DFT-LDA gives La<sub>8</sub>SeO<sub>3</sub> (Cm) (remark: doubtful: it includes the strain energy of another functional's geometry) a La<sub>2</sub>O–La<sub>2</sub>Se mixing energy (P63mc endmembers as reference) of 54.58 meV per atom.